Simulation summary

At the DFT (PBEsol) level, neutral Vac<sub>La</sub> (next to 1 As, 2 Bi and 3 Se) in BiLa<sub>4</sub>AsSe<sub>2</sub> (space group No. 10) (pure-element reservoirs, 32-atom supercell) (remark: doubtful) shows an E<sub>form</sub> of 3.12 eV.
At the rev-vdW-DF2 level, a neutral Pt-on-Te antisite (site 1 of 2) in Pt4SSe5Te2 (space group P1) (24-atom cell, from the pure elements) (remark: doubtful: it includes the strain energy of another functional's geometry) shows an E<sub>form</sub> of 1.07 eV.